Simulation summary

* scandium iridium silicide Sc₄Ir₇Si₆ (Im3̄m), Mg_Sc defect, 1 out of 8: PBEsol substitution energy 1.78 eV
* In₃NPAs (P3m1), O_N defect, 1 out of 4: rSCAN (remark: doubtful: it includes the strain energy of another functional's geometry) substitution energy -2.97 eV
* Hf₂ZrSe₅Te (P3m1), Bi_Te defect, 1 out of 4: PBE+D3(BJ) substitution energy 1.35 eV
* SiGe (P1), Mn substituting for Si (site 5 of 5), 1 in 15: PET-OMat-S (machine-learned potential) substitution energy 1.75 eV
* intermetallic Ru₃RhAl₄ (Im3̄m), Pt_Rh defect, 1 out of 4: r2SCAN substitution energy -0.38 eV
* gallium aluminum oxide GaAl₃O₆ (Cm), P_O defect (site 1 of 6), 1 out of 18: PBE (remark: doubtful: it includes the strain energy of another functional's geometry) substitution energy 6.75 eV
* Zn₆S₅Se (P3m1), Al_Zn defect (site 2 of 6), 1 out of 18: SevenNet-l3i5 (machine-learned potential) substitution energy -0.40 eV
* rock-salt ZrC (Fm-3m), P substituting for C, 1 in 16: LDA (remark: doubtful: it includes the strain energy of another functional's geometry) substitution energy -0.09 eV
* silver sulfide (Ag₂S) (Cmcm), N_S defect, doped at 1 in 8, biaxially strained by -2.4% in the (001) plane: PBEsol substitution energy 2.85 eV
* OICl (R3̄), N_O defect, 1 out of 12: PBEsol substitution energy 3.22 eV
* tetragonal SrTiO3 (I4/mcm), Sc substituting for Ti, 1 in 8: PBEsol substitution energy 1.77 eV
* Hf4S2Se3Te3 (P3m1), Zr substituting for Hf (site 3 of 4), 1 in 12: PBE+D3(BJ) substitution energy -0.10 eV
* Ag (Fm-3m), Au substituting for Ag, 1 in 27: PET-MAD-S 1.6 (machine-learned potential) substitution energy -0.22 eV
* Ba2LaCu2TaO8 (P4/mmm), N substituting for O (2-fold site), 1 in 16: SevenNet-0 (machine-learned potential) substitution energy 4.82 eV
* yttrium scandium gallium nitride YSc₄GaN₆ (P2/m), O_N defect (site 2 of 4), 1 out of 12: PBEsol substitution energy -3.27 eV
* intermetallic LiAg₇ (Fm3̄m), Mg_Ag defect (next to 12 Ag), 1 out of 28: LDA substitution energy -0.86 eV
* Cs2SiSe4 (P-1), Al substituting for Si, 1 in 4: AM05 (remark: doubtful: it includes the strain energy of another functional's geometry) substitution energy 0.35 eV
* cubic perovskite cesium cadmium fluoride (Pm3̄m), In_Cd defect, 1 out of 8: LDA substitution energy 0.47 eV
* LiBeAs (P4/nmm), Ge substituting for As, 1 in 8: PBE (remark: doubtful) substitution energy 1.22 eV
* tungsten chromium silicide WCrSi₄ (C2/m), Mn_Cr defect, 1 out of 6: PBEsol substitution energy 0.21 eV
* lithium boron nitride (Li₃BN₂) (P4₂/mnm), Ge_B defect, 1 out of 4: r2SCAN substitution energy 4.68 eV
* Al₂AsSb (R3m), Ge_Sb defect, 1 out of 7: LDA (remark: doubtful: it includes the strain energy of another functional's geometry) substitution energy 0.71 eV
* hafnium cobalt germanide Hf₄Co₇Ge₆ (Im3̄m), Al_Co defect (6-fold site), 1 out of 14: PBEsol substitution energy 2.05 eV
* HfSn2GeO8 (Immm), Al substituting for Sn, 1 in 4: PBE substitution energy -1.18 eV